First-principles data

hydroxylated MgO(111), with 13.1 bridging OH per nm², those unreacted O-H bonds that were held in place (6 per cell) around the step O-H* + MoO2Cl2 → O-MoO2Cl* + HCl, 0.9 nm² cell / finite-field PBEsol (remark: not checked against measurements; the product may have lower forms; each bond is taken as a local mode) / summed infrared intensity of their stretches (after the step, field normal to the surface) 49 km/mol
hydroxylated monoclinic HfO2(001), with 7.6 bridging OH per nm², those unreacted O-H bonds that were held in place (2 per cell) around the step O-H* + O-HfCl3* → (O)2HfCl2* + HCl (earlier: HfCl4 binds at O-H and loses Cl as HCl; one surface proton had also moved), 1.1 nm² cell / finite-field PBEsol (remark: not checked against measurements; each bond is taken as a local mode) / summed infrared intensity of their stretches (before the step, field normal to the surface) 40 km/mol
otherwise H-covered Si(110), those unreacted Si-H bonds that were held in place (8 per cell) around the step Cl* + H* → HCl(g) (at two bonded surface atoms (Si-Cl and Si-H)), 1.3 nm² cell / finite-field PBEsol (remark: not checked against measurements; each bond is taken as a local mode) / summed infrared intensity of their stretches (before the step, field normal to the surface) 53 km/mol
α-cristobalite SiO2(101) with 2.4 OSiMe3 and 2.4 OH per nm², those unreacted O-H bonds that were held in place (2 per cell) around the step O-H* + HfCl4 → O-HfCl3* + HCl, 1.6 nm² cell / finite-field PBEsol (remark: not checked against measurements; one of several forms of this termination; the product may have lower forms; each bond is taken as a local mode) / summed infrared intensity of their stretches (after the step, field normal to the surface) 11 km/mol
β-Si3N4(0001) with 6.0 NH2 and 6.0 NH per nm², those unreacted N-H bonds that were held in place (20 per cell) around the step N-H* + Ru(EtCp)(dmpd) → N-Ru(EtCp)* + Hdmpd (dmpd = 2,4-dimethylpentadienyl), 1.5 nm² cell / finite-field PBEsol (remark: not checked against measurements; the product may have lower forms; each bond is taken as a local mode) / summed infrared intensity of their stretches (after the step, field normal to the surface) 166 km/mol